Simulation summary

According to HSE, an H interstitial near the SiO$_{2}$/GaN(1$\bar{1}$00) interface (3.5 Å from interface 2 in a-SiO$_{2}$, bonded to 1 O for q = +1 and to 1 Si for q = -1) (remark: one site in one model; its depth differs with its charge; this method missed its lab check) has an effective electron correlation energy, U_eff, of the defect in charge state 0 of -3.20 eV.
At the PBEsol on HSE06 geometries level, Mn incorporated on the Ge sublattice in tetragonal GeO$_{2}$ (charge 0, spin 3/2, about D2h symmetry, nucleus: O with 2 Ge at 1.88 Å and 1 Mn at 1.91 Å, 1.91 Å from the atom with the most spin, mean of 2 alike) shows an isotropic ¹⁷O HFCC of 1.74 MHz, an axial component of the ¹⁷O hyperfine tensor, (A∥ − A$_{iso}$)/2 of 1.87 MHz, a C$_{Q}$(¹⁷O) of 7.61 MHz and a site spin magnetisation (Voronoi-cell integration) of 0.025 electrons.
According to PW6B95-D3(BJ)//ωB97X-D3(BJ), the gas-phase protolysis Rh(cod)Cp + HBr → Rh(cod)Br + CpH (cod: 1,5-cyclooctadiene) (remark: the same calculation in ωB97M-V missed its lab check on activation energies; the saddle lies below the separated products) has an activation enthalpy ΔH‡ at 298 K for the singlet pathway from isolated reactants of 51.2 kJ mol⁻¹.
According to PBE0-D3(BJ)/SMD//B3LYP-D4, oxidation of Si(SiH$_{3}$)(OH)$_{2}$-H at its Si-H bond by H$_{2}$O$_{2}$ with added NH$_{3}$ in aqueous solution (cluster model of Si) (+3 explicit H2O, [preassociated etchant] = 1 M, stepwise oxidation) (remark: this method missed its lab check; the change with temperature is unreliable) has a log10 of the per-bond transition state theory rate in s⁻¹ at 80 °C with 1 M preformed etchant complex of 2.8.
According to r²SCAN, an isolated Sn atom dissolved interstitially in a-C:H (H atomic fraction 36%) (q = 0, average of the lowest-energy sites of the cells) (remark: the glass is a bond-switching model) has a Sn Bader charge of 1.07 e and a net spin magnetization of 0.0 μB.
According to r2SCAN+rVV10 with HSE06 band edges, Ru at an interstitial site in clausthalite (PbSe) (atoms exchanged with reservoirs of the pure elements) (remark: a lower state may be missing; not checked against measurements) has a formation energy ΔE$_{f}$ with the Fermi level at the center of the bandgap of 2.87 eV and a most stable charge state with the Fermi level at midgap of 1 e.
According to PBEsol on HSE06 geometries, the Ga-H pair (Ga$_{Sn}$–H$_{i}$) in rutile SnO$_{2}$ in P4$_{2}$/mnm, no. 136 (charge +1, spin 1/2, about C1 symmetry, nucleus: Sn with 6 O at 2.06 to 2.07 Å, 4.77 Å from the atom with the most spin) (remark: the isotropic part lacks core polarization) has a ¹¹⁹Sn isotropic hyperfine parameter of 27.1 MHz and an anisotropic part (A∥ − a)/2 of the ¹¹⁹Sn hyperfine interaction of -0.20 MHz.
According to r²SCAN, Ca on Zr's site next to F on O's site in monoclinic ZrO2 in P21/c (charge -1, on the O site with 3 Zr at 2.05 to 2.16 Å, atom: Ca with 6 O at 2.20 to 2.39 Å and 1 F at 2.24 Å, part of the defect) has a ground-state partial charge on calcium from Bader analysis of 1.58 e.
According to RPBE//rev-vdW-DF2, the reaction SiH3N(CH3)2* → N(CH3)2* + SiH3* on Si-terminated CoSi2(111) precovered with 2.7 Me-amd per nm² (1.49 nm² cell, Me-amd: N,N'-dimethylacetamidinate) (remark: the layer has a lower arrangement that the search missed; the layer rearranges into a higher form than its reference, and a lower one may exist; only an estimate, as no saddle converged) has a transition-state energy relative to the gas-phase reactant of 2.81 eV.
According to HSE06 ΔSCF on r2SCAN+rVV10 geometries, a C atom (bonded to 2 F and C, and to As of the surface) of intact adsorbed hexafluorobutadiene on pristine GaAs (110) facet (θ = 0.74 nm⁻²) (remark: its lab check passed, but had no case like this) has a C 1s core-level binding energy (CLBE, from the surface's pre-adsorption vacuum level, aligned to one measured peak) of 294.23 eV.
At the r²SCAN level, Ga_Hf defect near the interface between amorphous HfO$_{2}$ and the amorphous In$_{3}$GaZn$_{2}$O$_{8}$ beneath it (a-HfO$_{2}$ side, 5.8 Å from interface 1, site with 6 O nearest neighbors) (remark: one site in one model; involves a charge at which the stack's own anions bond to each other; the same calculation in HSE06 missed its lab check) shows an effective electron correlation energy, U_eff, of the defect in charge state 0 of -0.65 eV.
According to r²SCAN, the 12 non-hydroxyl O atoms (those within 4 Å of the defect) at interstitial H (charge +1; as a hydroxyl; nearest metals Ga at 2.3 Å, Ga at 2.4 Å, Ga at 2.6 Å, Ga at 3.3 Å and Ga at 3.3 Å) in a-GaZnO (Ga:Zn = 2:1) (remark: not checked against measurements; a learned potential made the glass; without the cell's charged background, about 0.2 eV higher per unit of positive charge) has an average initial-state O 1s core-level binding energy shift relative to the same atoms in the defect-free structure of 0.04 eV.